DFT results

compound; system; theory; remark; Co 2p3/2 core-electron binding energy (CEBE) from EF on a scale anchored to one measured line [eV]
bare CoSi2(111), ending in a Si-Co-Si trilayer; "surface Co atom (bonded to 7 Si, and to 2 C of the adsorbate; 0.4 Å below the adsorbate-free surface's top heavy atom; one of 3 alike) beside intact adsorbed benzene, coverage 0.91 per nm²"; r2SCAN ΔSCF on r2SCAN+rVV10 geometries; "its lab check passed, but had no case like this; its calibration, in a metal, may not carry over"; 778.66
bare (0001)-oriented cobalt surface; "surface Co atom (bonded to H and 9 Co; level with the adsorbate-free surface's top heavy atom; one of 2 alike) beside reacted PH3 (split into PH2 (on Co) and H (on Co)), coverage 1.19 per nm²"; PBEsol ΔSCF on r2SCAN+rVV10 geometries; "its lab check passed, but had no case like this; its calibration, in a metal, may not carry over; other products may be lower; about the mean of a spin-split line"; 778.19
bare (110)-oriented molybdenum surface; "Co atom (in C6H5CoO; bonded to 6 C, and to 2 Mo of the surface) of the adsorbed product of the step CoCp(CO)2 → Co(C5H5)(CO)* + CO*, coverage 0.89 per nm²"; RPBE ΔSCF on r2SCAN+rVV10 geometries; "its lab check passed, but had no case like this; its calibration, in a metal, may not carry over; the product may have lower forms; less sure for a transition metal in a compound"; 778.87